Nb2VAu2 [I4/mmm], neutral Nb-on-V antisite, 25-atom cell, from the pure elements by PET-MAD-S 1.6 (machine-learned potential) -> defect formation energy -0.04 eV
MgLa5Sc2 [I4mm, No. 107], neutral antisite Sc on the Mg sublattice (Sc_Mg), 32-atom cell, from the pure elements by HSE06 hybrid DFT (remark: doubtful: it includes the strain energy of another functional's geometry) -> defect formation energy 0.15 eV
InGa3AlSb5 [P1], neutral Sb vacancy (next to 2 Ga and 2 In), 30-atom cell, from the pure elements by DFT-LDA (remark: doubtful: it includes the strain energy of another functional's geometry) -> defect formation energy 2.43 eV
RbBeCl3 [C2/m, No. 12], neutral missing Cl atom (v_Cl) (4-fold site), 30-atom cell, from the pure elements by PET-OMat-S (machine-learned potential) -> defect formation energy 4.51 eV
ordered In0.875Ga0.125P0.75As0.25 [Pm, No. 6], neutral antisite As on the P sublattice (As_P) (site 1 of 6), 32-atom cell, from the pure elements by AM05 (remark: doubtful: it includes the strain energy of another functional's geometry) -> defect formation energy 0.04 eV
BaMnAl3 [Pm-3m, No. 221], neutral missing Al atom (v_Al), 40-atom cell, from the pure elements by r2SCAN meta-GGA (remark: doubtful: the cells may be in different spin or electronic states, so their differences needn't come from the stated change) -> defect formation energy 1.11 eV
MgY3Sc3Se8 [R-3m, No. 166], neutral H interstitial (H_i), 30-atom cell, from the pure elements by HSE06 hybrid DFT (remark: doubtful: it includes the strain energy of another functional's geometry) -> defect formation energy 0.22 eV
La2Pd3NiGa2 [P3m1, No. 156], neutral antisite Ga on the Pd sublattice (Ga_Pd) (site 1 of 3), 32-atom cell, from the pure elements by MACE-MPA-0 (machine-learned potential) -> defect formation energy 0.56 eV
Rb2Ag2ZrSe2Te2 [C2, No. 5], neutral antisite Te on the Ag sublattice (Te_Ag) (site 2 of 2), 36-atom cell, from the pure elements by PET-OMat-S (machine-learned potential) -> defect formation energy 1.40 eV
ordered In0.4Al0.6As0.6Sb0.4 [Imm2, No. 44], neutral antisite Sb on the Al sublattice (Sb_Al) (site 3 of 3), 50-atom cell, from the pure elements by SOGGA11 -> defect formation energy 2.40 eV
PdZn3 [C2/m], neutral N interstitial, 32-atom cell, Pd-rich by GAM (remark: doubtful: it includes the strain energy of another functional's geometry) -> defect formation energy 3.43 eV
Ba2Ag4Zn3Ga [P-4m2, No. 115], neutral missing Ag atom (v_Ag) (site 2 of 3), 30-atom cell, from the pure elements by r²SCAN+SOC -> defect formation energy 0.57 eV
La2AlSi [Amm2, No. 38], neutral Al interstitial (Al_i), 48-atom cell, from the pure elements by DFT (PBEsol) -> defect formation energy 1.58 eV
Mg3GaAlN4 [Cc, No. 9], neutral missing Mg atom (v_Mg) (site 3 of 3), 36-atom cell, from the pure elements by SCAN+rVV10 (remark: doubtful: it includes the strain energy of another functional's geometry) -> defect formation energy 4.20 eV
Ti2Ru3Ga [P-3m1], neutral Ti-on-Ru antisite (next to 1 Ga, 6 Ru and 7 Ti), 36-atom cell, from the pure elements by HSE06 hybrid DFT (remark: doubtful: it includes the strain energy of another functional's geometry) -> defect formation energy 1.39 eV
Sn2Si5Ge7 [P1, No. 1], neutral antisite Si on the Sn sublattice (Si_Sn) (site 1 of 2), 28-atom cell, from the pure elements by vdW-DF3-opt1 (remark: doubtful: it includes the strain energy of another functional's geometry) -> defect formation energy -0.12 eV
Cs2SbOF5 [I4mm], neutral F vacancy (3-fold site), 36-atom cell, from the pure elements by DFT (PBEsol) -> defect formation energy 4.20 eV
Mg4RhGa [I4/mcm, No. 140], neutral missing Ga atom (v_Ga), 24-atom cell, from the pure elements by DFT (PBEsol) -> defect formation energy 1.62 eV
ordered In0.2Al0.8P0.4As0.6 [I-4m2, No. 119], neutral antisite Al on the As sublattice (Al_As) (next to 2 Al and 2 In), 30-atom cell, from the pure elements by r²SCAN+D4 (remark: doubtful: it includes the strain energy of another functional's geometry) -> defect formation energy 3.41 eV
Ti3Pt2NiSi3 [P3m1, No. 156], neutral missing Ni atom (v_Ni), 36-atom cell, from the pure elements by DFT (PBEsol) -> defect formation energy 2.57 eV
CrAsSe [Pca21], neutral Cr-on-Se antisite, 24-atom cell, from the pure elements by PET-OMat-S (machine-learned potential) -> defect formation energy 3.91 eV
rutile IrO2, neutral missing Ir atom (v_Ir), 24-atom cell, Ir-rich by PET-MAD-S 1.6 (machine-learned potential) -> defect formation energy 3.88 eV
ZnInGeN3 [P2_1, No. 4], neutral antisite Zn on the Ge sublattice (Zn_Ge), 36-atom cell, from the pure elements by DFT-LDA (remark: doubtful: it includes the strain energy of another functional's geometry) -> defect formation energy 3.70 eV
In2AsBi [P-4m2], neutral In-on-As antisite, 32-atom cell, from the pure elements by DFT (PBEsol) -> defect formation energy 1.08 eV
InGa5Te3Se3, neutral antisite Se on the Te sublattice (Se_Te) (site 1 of 3) in a sheet, 36-atom cell, from the pure elements by HSE06 hybrid DFT (remark: doubtful: it includes the strain energy of another functional's geometry) -> defect formation energy -0.47 eV
Ga2Al6N7P [P3m1, No. 156], neutral missing N atom (v_N) (site 6 of 7), 48-atom cell, from the pure elements by HSE06 hybrid DFT (remark: doubtful: it includes the strain energy of another functional's geometry) -> defect formation energy 5.57 eV
Rh3Pt [P6_3/mmc, No. 194], neutral antisite Rh on the Pt sublattice (Rh_Pt), 24-atom cell, Pt-rich by optB86b-vdW (remark: doubtful: it includes the strain energy of another functional's geometry) -> defect formation energy -0.05 eV
TaRh [P4/nmm], neutral O interstitial, 32-atom cell, Rh-rich by r2SCAN meta-GGA -> defect formation energy -2.51 eV
TaNb2P3 [Cm, No. 8], neutral P interstitial (P_i), 48-atom cell, from the pure elements by DFT (PBEsol) (remark: doubtful: it relaxed to a cell whose proportions differ from the given one's by over 8%) -> defect formation energy 2.86 eV
Li2HgSiSe4 [I-42m], neutral Se vacancy, 32-atom cell, from the pure elements by HSE06 hybrid DFT (remark: doubtful: it includes the strain energy of another functional's geometry) -> defect formation energy 2.63 eV
Ca2Ir4NiP3 [P-4m2, No. 115], neutral O interstitial (O_i), 30-atom cell, from the pure elements by r²SCAN+rVV10 -> defect formation energy -0.90 eV
YPdAl5 [P4/mmm, No. 123], neutral missing Pd atom (v_Pd), 28-atom cell, from the pure elements by mBEEF (remark: doubtful: it includes the strain energy of another functional's geometry) -> defect formation energy 3.43 eV